According to r2SCAN, the Hf-Zr-Cu compound HfZr3Cu4 (Cm) has a reflectance at 450 nm of 43 %, a reflectance at 550 nm of 55 %, a reflectance at 633 nm of 61 % and a reflectance at 650 nm of 62 %.
According to r2SCAN+rVV10, Rb2TiTeSe2 (Cmcm) has a theoretical smallest same-k valence-to-conduction gap with SOC of 0.93 eV.